DFT results

Crystal & Case & Theory & Remark & Minimum log10 ratio of the uptake rate on Cu(111) to that on SiO$_{2}$ at 150 °C & Orders of magnitude by which uptake on Cu(111) is faster than on SiO$_{2}$ at 150 °C, upper limit \\
\hline
bare Cu(111) versus amorphous SiO2 with 4.1 OH per nm² & initial uptake of isopropoxodimethylaluminium after the inhibitor acetic acid (100 Pa; a full layer wherever it stays), precursor at 10 Pa & transition-state theory on r2SCAN+rVV10 (no better than guessing on published processes) & this method missed its lab check on sticking probabilities; first steps on ideal surfaces, not a film's selectivity; one patch of a glass that a learned potential made; the limits are for a further step that takes 1 s or no time; the reference surface relaxed to a lower form; the slab has a lower form; this approach missed its lab check on selectivity; uptake on Cu(111) is rough; uptake on SiO2 may be too low & -4.5 & -2.4 \\